Simulation summary

Compound, Symmetry, System, Theory, WF [eV]
ScPt2B, P6222, (10-11) surface, r²SCAN, 3.61
SrAuP, P63/mmc, (10-11) surface, r2SCAN+rVV10, 2.49
Mn4Al5, C2/m, (203) surface, r²SCAN, 4.50
Fe5GeB2, I4/mcm, (102) surface, r²SCAN, 4.63
Nb6Sn5, Immm, (101) surface, r²SCAN, 4.08
CaHg8, I4/mmm, (301) surface, r²SCAN, 3.84
Sc2Ni3Ge5, Cmc2_1, "(010) surface, spin polarization neglected", r²SCAN, 4.29
TiV5, P-1, (122) surface, r²SCAN, 4.32
FeGaGe, Fddd, (011) surface, r²SCAN, 4.51
ZrNb2C2, C2/c, (10-1) surface, r²SCAN, 3.97
TaZn3, Pm-3m, (311) surface, r²SCAN, 4.14
alpha-manganese arsenide, -, (10-12) surface, r²SCAN, 4.45
Ti4Co4Ge7, I4/mmm, "(110) surface, spin polarization neglected", r²SCAN, 4.75
Y3AlN2, P6_3/mmc, (10-10) surface, r²SCAN, 2.63
Ti3Sn, Pm-3m, (211) surface, r²SCAN, 3.92
IrAu8, I4/mmm, (110) surface, r²SCAN, 5.13